Calculated properties

r2SCAN+rVV10 gives the reaction NH2* → NH* + H* (decomposition of an adsorbed fragment; the group's H moves to a surface C atom that is bonded to its site) at the two atoms of one dimer (C-NH2 and bare C) on diamond(001)-2×1 with the rest of the surface covered by H (1.01 nm² surface cell) (remark: not checked against measurements) an energy of reaction of -0.31 eV.
rev-vdW-DF2 on r2SCAN+rVV10 geometries predicts that isolated Sb atom on a suspended pristine 1T-ZrS₂ monolayer (remark: the same calculation in r2SCAN+rVV10 missed its lab check; may not be converged) has an Eb at the lowest-energy site, relative to the free atom (positive = bound) of 0.77 eV.
PBEsol predicts that La- and H-doped o-ZrO₂ (Pca2₁), La on 3.12% of cation sites and H on 1.56% of anion sites (fully relaxed, one Zr₃₁LaO₆₃H SQS, uniform switching through the tetragonal P4_2/nmc structure) (remark: the same calculation in r2SCAN+rVV10 missed its lab check; real films switch at far lower fields) has a homogeneous-switching coercive field from the path's steepest slope, forward of 9.8 MV/cm and an intrinsic switching field from the maximum slope of the energy path, backward of 8.9 MV/cm.
PBEsol on r2SCAN geometries gives In on Rh's site in RhSi in Pnma (remark: not checked against measurements) a defect formation energy of dissolved In, chemical potentials fixed by bulk In and bulk Rh of 3.10 eV.
r2SCAN ΔSCF predicts that an O atom (bonded to 2 Hf at 2.05 to 2.14 Å and 1 Ti at 2.06 Å; 2.8 Å from the defect's centre; 2.1 Å into the amorphous HfO2 from the electrode's outer plane) at an N vacancy (in the electrode's outer plane against the amorphous HfO2) in a stack of amorphous HfO2 and amorphous SiO2 between TiN(001) electrodes with 1.7 more O per nm² (remark: atoms' shifts narrowly missed their lab check; one small model of the interface; the stack has a lower, rebuilt form) has a change in the same atom's O 1s binding energy on introducing the defect of 0.11 eV.
PBEsol (partly with r2SCAN force constants) + T-matrix and Boltzmann transport gives H incorporated on the N sublattice in c-BN (1 x 10^20 uncharged defects per cm³, hydrogen relaxed away from the ideal site) (remark: the same calculation in r2SCAN missed its lab check; from a small supercell, whose images affect the defect strongly; rough, as a distortion around the defect is nearly unstable) a mean phonon-defect scattering rate at 3 THz (force-constant perturbation only) of 2.7 ns⁻¹, a mean phonon-defect scattering rate at 4 THz (force-constant perturbation only) of 38 ns⁻¹, a mean phonon-defect scattering rate at 6 THz (force-constant perturbation only) of 49 ns⁻¹, a mean phonon-defect scattering rate at 8 THz (force-constant perturbation only) of 33 ns⁻¹, a mean phonon-defect scattering rate at 12 THz (force-constant perturbation only) of 190 ns⁻¹ and a mean phonon-defect scattering rate at 16 THz (force-constant perturbation only) of 140 ns⁻¹.
RPBE on rescaled rev-vdW-DF2 geometries predicts that atomic H on the Ru(10-11) surface (1.5 H atoms/nm², most stable site) (remark: the same calculation in rev-vdW-DF2 missed its lab check on pure metals) has a ΔE_H = E(H*) − E(*) − ½ E(H₂, gas) of -0.48 eV.
r2SCAN+rVV10 predicts that the reaction SbH3(g) → SbH2* + H* (dissociative adsorption; SbH2 goes to the In atom and H to the P atom) at the two atoms of one dimer (bare In and bare P) on clean InP(001)-2×4 with mixed dimers (2.77 nm² supercell) (remark: this method missed its lab check on barriers) has a reaction barrier with respect to the adsorbed initial state of 0.74 eV, an energy of the transition state with respect to the infinitely separated reactants of 0.20 eV and a backward energy barrier of 1.47 eV.
transition-state theory with Eckart tunneling on PBE0-D3(BJ)//ωB97X-D3(BJ) predicts that the gas-phase abstraction Rh(EtCp)(CO)2 + Cl → Rh(cyclo[C(CH2CH2)CHCHCHCH])(CO)2 + HCl (remark: not checked against measurements; the pair may be trapped as a complex) has a log10 of the bimolecular rate constant in cm³/(molecule·s) at 100 °C (high-pressure limit) of -9.4, a log10 of the bimolecular rate constant in cm³/(molecule·s) at 200 °C (high-pressure limit) of -9.5, a log10 of the bimolecular rate constant in cm³/(molecule·s) at 300 °C (high-pressure limit) of -9.7 and a log10 of the bimolecular rate constant in cm³/(molecule·s) at 400 °C (high-pressure limit) of -9.9.
r2SCAN ΔSCF on r2SCAN+rVV10 geometries predicts that a surface O atom (bonded to 2 La, and to Ta of the adsorbate; level with the adsorbate-free surface's top heavy atom) beside the adsorbed product of the step O-H* + O-Ta(NMe2)4* → (O)2Ta(NMe2)3* + HNMe2 (earlier: Ta(NMe2)5 binds at O-H and loses NMe2 as HNMe2) on hydroxyl-terminated hexagonal La₂O₃(0001) with a surface OH density of 10.0 nm⁻² (surface concentration Γ = 0.83 nm⁻²) (remark: its lab check passed, but had no case like this; one of several forms of this termination; the surface is metastable, as it has a lower form; the substrate's O line converged slowly; the product may have lower forms; a little less sure, as it converged slowly) has an O 1s CLS relative to the substrate component of 0.62 eV and a final-state (screening) contribution to the O 1s binding energy shift from the substrate line of 0.16 eV.
r2SCAN on HSE06 geometries gives a Ti–vacancy defect pair (Ti_{Zr}–V_{O}) in monoclinic ZrO₂ (charge -1, spin 1/2, on the O site with 3 Zr at a mean 2.09 Å, about C1 symmetry, nucleus: Ti with 6 O at 2.04 to 2.40 Å, part of the defect and with the most spin) (remark: transition-metal guests' couplings missed their lab check; the orbital term is left out, and may be large; in a test radical the isotropic part was over 25% off the all-electron value) a dipolar hyperfine constant T for ⁴⁷Ti (A∥ = a_iso + 2T) of 12.0 MHz.
rev-vdW-DF2 gives atomic O on the mixed Al/Ru-terminated RuAl(110) surface (remark: this method missed its lab check) an energy of formation from H₂O(g) and H₂(g) of -0.77 eV.